DFT (r2SCAN) run on amorphous InGaZnO4, O atom (bonded to 2 Ga and 2 Zn; 3.02 Å from the defect) at an O vacancy (charge +2; the missing O was bonded to 1 In, 2 Ga and 1 Zn; nearest metals In at 2.3 Å, Zn at 2.3 Å, Ga at 2.4 Å, Ga at 2.7 Å and Ga at 2.9 Å) (remark: such values missed their lab check; a learned potential made the glass; includes a lasting rearrangement of the glass) finished: electric quadrupole coupling constant C_Q of the O-17 nucleus = -2.18 MHz, quadrupolar asymmetry parameter ηQ = 0.73